Computed values

amorphous In-Zn mixed oxide with a molar In-to-Zn ratio of 1:2, In atom (neighbours O at 2.09, 2.13, 2.15, 2.20 and 2.22 Å; nearest metal Zn at 2.95 Å; 4.9 Å from the defect) at an O vacancy (charge +1; the missing O was bonded to 2 In and 2 Zn; nearest metals In at 2.0 Å, Zn at 2.1 Å, In at 2.2 Å, Zn at 2.9 Å and Zn at 3.5 Å) / HSE06 on r2SCAN geometries (remark: a learned potential made the glass; it may ionize in a larger cell; this form is never the stable one in HSE06) / net s spin on the atom (in its PAW sphere): 0.004 electrons / net p spin on the atom (in its PAW sphere): 0.001 electrons / net d spin on the atom (in its PAW sphere): 0.000 electrons
non-crystalline In–Ga–Zn oxide with [In]:[Ga]:[Zn] = 1:3:6, O atom (neighbours Zn at 2.09 Å (which has 4 O), Ga at 2.12 Å (4 O), In at 2.16 Å (5 O), Zn at 2.32 Å (5 O); 2.39 Å from the defect) at an O vacancy (charge +1; the missing O was bonded to 2 Ga and 1 Zn; nearest metals Ga at 1.5 Å, Ga at 1.6 Å, Zn at 3.0 Å, Zn at 3.1 Å and Zn at 3.5 Å) / r²SCAN (remark: a learned potential made the glass; this form is never the stable one in HSE06) / net s spin on the atom (in its PAW sphere): 0.011 electrons / net p spin on the atom (in its PAW sphere): 0.080 electrons
amorphous Ga2O3, Ga atom (neighbours O at 1.84, 1.89, 1.92 and 2.11 Å; H at 1.71 Å; nearest metal Ga at 2.90 Å; 1.71 Å from the defect) at an O vacancy holding one H (charge 0; as H on metal; the missing O was bonded to 4 Ga; nearest metals Ga at 1.6 Å, Ga at 2.0 Å, Ga at 2.2 Å, Ga at 2.2 Å and Ga at 3.3 Å) / HSE06 on r2SCAN geometries (remark: a learned potential made the glass; it may ionize in a larger cell; this form is never the stable one in HSE06) / net s spin on the atom (in its PAW sphere): 0.025 electrons / net p spin on the atom (in its PAW sphere): 0.028 electrons / net d spin on the atom (in its PAW sphere): 0.007 electrons
amorphous InGaZnO4 of low density (5.24 g/cm³), In atom (neighbours O at 2.11, 2.12, 2.14, 2.19, 2.24 and 2.36 Å; nearest metal Ga at 3.00 Å; 5.23 Å from the defect) at an O vacancy (charge +1; the missing O was bonded to 1 In and 2 Zn; nearest metals Zn at 1.7 Å, In at 2.2 Å, Zn at 2.3 Å, Zn at 3.7 Å and In at 4.0 Å) / LAK on r2SCAN geometries (remark: a learned potential made the glass; this form is never the stable one in HSE06) / net s spin on the atom (in its PAW sphere): 0.004 electrons / net p spin on the atom (in its PAW sphere): 0.003 electrons / net d spin on the atom (in its PAW sphere): 0.002 electrons
non-crystalline In–Ga–Zn oxide with [In]:[Ga]:[Zn] = 1:1:2, In atom (neighbours O at 2.12, 2.14, 2.22, 2.28 and 2.32 Å; nearest metal Zn at 2.93 Å; 2.12 Å from the defect) with the most spin in its sphere at an O vacancy (charge +1; the missing O was bonded to 2 In and 2 Zn; nearest metals Zn at 2.0 Å, In at 2.1 Å, In at 2.3 Å, Zn at 2.5 Å and In at 3.2 Å) / LAK on r2SCAN geometries (remark: a learned potential made the glass; this form is never the stable one in HSE06) / net s spin on the atom (in its PAW sphere): 0.059 electrons / net p spin on the atom (in its PAW sphere): 0.041 electrons / net d spin on the atom (in its PAW sphere): 0.004 electrons
non-crystalline In–Ga–Zn oxide with [In]:[Ga]:[Zn] = 3:1:1, In atom (neighbours O at 2.08, 2.10, 2.11, 2.16, 2.29 and 2.58 Å; nearest metal Zn at 2.92 Å; 4.84 Å from the defect) at an O vacancy (charge +1; the missing O was bonded to 3 In; nearest metals In at 1.9 Å, In at 2.1 Å, In at 2.7 Å, Zn at 3.2 Å and In at 3.6 Å) / r²SCAN (remark: a learned potential made the glass; this form is never the stable one in HSE06) / net s spin on the atom (in its PAW sphere): 0.001 electrons / net p spin on the atom (in its PAW sphere): 0.001 electrons / net d spin on the atom (in its PAW sphere): 0.001 electrons
amorphous In-Ga mixed oxide with a molar In-to-Ga ratio of 1:5, Ga atom (neighbours O at 1.83, 1.85 and 1.87 Å; nearest metal Ga at 2.71 Å; 1.9 Å from the defect) with the most spin in its sphere at an O vacancy (charge +1; the missing O was bonded to 3 Ga; nearest metals Ga at 1.5 Å, Ga at 1.9 Å, Ga at 2.1 Å, Ga at 3.2 Å and Ga at 3.5 Å) / r²SCAN (remark: a learned potential made the glass; this form is never the stable one in HSE06) / net s spin on the atom (in its PAW sphere): 0.111 electrons / net p spin on the atom (in its PAW sphere): 0.126 electrons / net d spin on the atom (in its PAW sphere): 0.004 electrons
non-crystalline In–Ga–Zn oxide with [In]:[Ga]:[Zn] = 1:3:2, O atom (neighbours Ga at 1.88 Å (which has 3 O), Ga at 2.01 Å (4 O), Zn at 2.07 Å (5 O), In at 2.30 Å (5 O); 2.92 Å from the defect) at an O vacancy (charge +1; the missing O was bonded to 2 Ga and 1 Zn; nearest metals Ga at 1.7 Å, Ga at 1.8 Å, Zn at 2.0 Å, Ga at 2.7 Å and Zn at 3.4 Å) / LAK on r2SCAN geometries (remark: a learned potential made the glass; this form is never the stable one in HSE06) / net s spin on the atom (in its PAW sphere): 0.006 electrons / net p spin on the atom (in its PAW sphere): 0.060 electrons
amorphous Ga-Zn mixed oxide with a molar Ga-to-Zn ratio of 5:1, H atom (neighbours Ga at 1.68 Å (which has 4 O), Ga at 1.86 Å (3 O); nearest O at 2.48 and 2.60 Å) at an O vacancy holding one H (charge 0; as H on metal; the missing O was bonded to 3 Ga; nearest metals Ga at 1.5 Å, Ga at 1.8 Å, Ga at 2.1 Å, Ga at 3.2 Å and Ga at 3.7 Å) / HSE06 on r2SCAN geometries (remark: a learned potential made the glass; this form is never the stable one in HSE06) / net s spin on the atom (in its PAW sphere): 0.050 electrons
amorphous Ga-Zn mixed oxide with a molar Ga-to-Zn ratio of 2:1, Zn atom (neighbours O at 1.93, 1.95, 1.99 and 2.01 Å; nearest metal Zn at 2.86 Å; 4.47 Å from the defect) at an O vacancy holding two H (charge +1; as two H on metals; the missing O was bonded to 2 Ga and 1 Zn; nearest metals Zn at 1.8 Å, Ga at 1.9 Å, Ga at 2.2 Å, Ga at 3.0 Å and Ga at 3.3 Å) / r²SCAN (remark: a learned potential made the glass; the structure isn't a minimum in HSE06; this form is never the stable one in HSE06) / net s spin on the atom (in its PAW sphere): -0.001 electrons / net p spin on the atom (in its PAW sphere): 0.002 electrons / net d spin on the atom (in its PAW sphere): 0.012 electrons
non-crystalline In–Ga–Zn oxide with [In]:[Ga]:[Zn] = 4:1:1, In atom (neighbours O at 2.05, 2.07, 2.12 and 2.26 Å; nearest metal Ga at 3.07 Å; 2.07 Å from the defect) at an O vacancy (charge +1; the missing O was bonded to 4 In; nearest metals In at 1.8 Å, In at 2.1 Å, In at 2.2 Å, In at 2.6 Å and In at 3.6 Å) / HSE06 on r2SCAN geometries (remark: a learned potential made the glass; this form is never the stable one in HSE06) / net s spin on the atom (in its PAW sphere): 0.024 electrons / net p spin on the atom (in its PAW sphere): 0.026 electrons / net d spin on the atom (in its PAW sphere): 0.011 electrons
amorphous In-Ga-Zn oxide (In:Ga:Zn = 1:4:1), O atom (neighbours Ga at 1.88 Å (which has 4 O), Ga at 1.94 Å (4 O), Ga at 2.15 Å (5 O); 2.92 Å from the defect) at an O vacancy (charge +1; the missing O was bonded to 3 In and 1 Ga; nearest metals Ga at 1.9 Å, In at 2.3 Å, In at 2.6 Å, In at 2.6 Å and Ga at 3.2 Å) / LAK on r2SCAN geometries (remark: a learned potential made the glass; this form is never the stable one in HSE06) / net s spin on the atom (in its PAW sphere): 0.007 electrons / net p spin on the atom (in its PAW sphere): 0.053 electrons